Computed values

* W2NiCu in P-3: r²SCAN (remark: the magnetic order is undecided) net magnetic moment 0.12 μB per atom
* Sr2Co2ScN3 in P2/m: r²SCAN net magnetic moment 0.00 μB per atom